Calculations on a Ge–Mg defect pair (Ge(Si)–Mg(Si)) in beta-N4Si3 (P63/m) (charge state -1, Cs symmetry) with PBEsol at r2SCAN's lattice yield an average distance between the defect Mg atom and 4 neighboring N atoms of 1.933 angstrom.